First-principles data

With HISS, we obtain for SrAu4P2 (R-3m) (remark: without LO-TO splitting) a highest optical phonon frequency at Γ of 247 cm^-1.